DFT-PBE predicts that hexagonal ZrN (space group P6₃/mmc, No. 194) (remark: doubtful) has a mean Fermi velocity ⟨v_F⟩ of 4.597 10⁵ m/s.